Cu3Ti4Sc2N3 (C2/c) by r2SCAN → plasma frequency 2.73 eV, rms Fermi velocity 2.36 ×10⁵ m/s, resistivity times mean free path 17.2 ×10⁻¹⁶ Ω m², lowest plasma frequency 1.96 eV, highest plasma frequency 3.10 eV, resistivity times mean free path along best axis 13.6 ×10⁻¹⁶ Ω m²
CoTi2 (Cmcm) by r2SCAN → plasma frequency 2.47 eV, rms Fermi velocity 2.02 ×10⁵ m/s, resistivity times mean free path 17.2 ×10⁻¹⁶ Ω m², lowest plasma frequency 2.25 eV, highest plasma frequency 2.62 eV, resistivity times mean free path along best axis 15.8 ×10⁻¹⁶ Ω m²